Simulation summary

Crystal	System	Method	Remark	Quadrupole coupling C_Q of ¹¹⁵In [MHz]	Field-gradient asymmetry η
amorphous InGaZnO4	In atom (with a share of the trapped electrons; neighbours O at 2.04, 2.12, 2.16, 2.29 and 2.52 Å; nearest metal In at 2.85 Å; 4.98 Å from the defect) at interstitial H (charge -1; as a hydroxyl; nearest metals Ga at 2.7 Å, In at 2.8 Å, In at 2.8 Å, Zn at 2.9 Å and In at 2.9 Å)	LAK on r2SCAN geometries	such values missed their lab check, which had only other elements; a learned potential made the glass; it may ionize in a larger cell; metals trap two of the electrons, and in HSE06 such forms are almost never as stable as charge +1	-243	0.35